Calculated properties

monoclinic La₈P₄SeS₂ in No. 12 by DFT-r2SCAN -> density of states within about 0.4 eV of the Fermi level 0.546 states/eV per atom, shear modulus (Hill average) 39.92 GPa, Young's modulus (Hill average) 100.5 GPa, energy of mixing from La8P4S3 and La8P4Se3 in the C2/m structure -0.753 meV/atom, Poisson's ratio (Hill average) 0.258, longitudinal speed of sound in a polycrystal 4.811 km/s